Calculated properties

SrZn₂Sb₂ (space group P3̄m1, no. 164), Sb_Zn, in the growth that favours it most
functional: r²SCAN+rVV10 with HSE06 band edges
remark: further charges may be stable
defect formation energy E^f for a mid-gap Fermi level: 1.66 eV

Ca₂Al₂Sn₂O₉ (space group Pbcn, no. 60), N_O, site 4c at 0 0.47 0.25
functional: r²SCAN with HSE06 band edges
photoluminescence linewidth at 300 K for recombination of a valence-band hole with the defect in charge state -1: 0.64 eV